Simulation summary

Within rev-vdW-DF2, an ordered monolayer of the thiol C10H5F17S (R-SH → RS* + ½ H2, R = 1H,1H,2H,2H-perfluorodecyl) on bare Cu(100) (2.25 molecules per nm², 1 per cell) (remark: this kind of calculation missed its lab check; without the metal adatoms that real thiolates bind; such changes were mostly too negative) is found to have an overlayer-induced change in work function ΔW of -0.88 eV.